Within optB88-vdW, an As2 Ga1 In1(110) slab [Pmc2₁, #26] (10.7 Å film) is found to have an ionization energy of 5.00 eV.
Within DFT (LDA), the (010) surface of InGaBP3 [Cm] (5.5 Å film) is found to have an ionization energy of 5.41 eV.
Within BLYP, a Ca1 Cu1 Te3 Y1(010) slab [P2₁/m, #11] (6.3 Å film) is found to have an ionization energy of 3.73 eV.
The (001) surface of CaScAuTe3 [P21/m] (9.6 Å film) was studied in HISS, where its ionization energy equals 5.24 eV.
Within DFT-PBEsol, an Al1 Ca1 H1 Si1(112̄0) slab [P3m1, #156] (8.2 Å film) is found to have an ionization energy of 4.16 eV.
an yttrium orthotantalate(100) slab [Pmn2₁, #31] (5.3 Å film) was studied in DFT-PBEsol, where its ionization energy equals 6.11 eV.
an Al1 Sb1 Te3(001) slab [P1̄, #2] (21.5 Å film) was studied in DFT-HSE06, where its ionization energy equals 4.62 eV.
Within DFT-r2SCAN, an aluminium arsenide(110) slab (4.0 Å film) is found to have an ionization energy of 5.95 eV. Measurements on AlAs (F-43m) find an ionisation energy of 6 eV.
an Ag1 Ba1 Sn1(001) slab [P2₁3, #198] (7.3 Å film) was studied in DFT-r2SCAN, where its ionization energy equals 2.45 eV.
Within DFT-PBEsol, the (110) surface of Cs2PdS2 [Cmc21] (10.6 Å film) is found to have an ionization energy of 2.26 eV.
Within DFT-HSE06, an In2 N4 Sc1 Y1(100) slab [I4̄m2, #119] (4.7 Å film) is found to have an ionization energy of 4.32 eV.
an Au1 Cs1 S1(010) slab [Cmcm, #63] (8.4 Å film) was studied in HISS (remark: doubtful: differences from other cells or methods may come from unequal k-meshes, smearings or other settings), where its ionization energy equals 4.77 eV.
a titanium orthosilicate(010) slab [P2₁/c, #14] (8.8 Å film) was studied in DFT-r2SCAN, where its ionization energy equals 8.06 eV.
The (100) surface of ZrTiO4 [P-421m] (4.7 Å film) was studied in DFT-HSE06, where its ionization energy equals 8.85 eV.
Within DFT-PBEsol, a Mg1 Se4 V2(010) slab [C2/m, #12] (6.8 Å film) is found to have an ionization energy of 4.99 eV.
a tin(IV) oxide(001) slab [Fd3̄m, #227] (4.5 Å film) was studied in DFT-r2SCAN, where its ionization energy equals 6.59 eV. Measurements on SnO2 (P42/mnm) find an ionisation energy of 8.6 eV.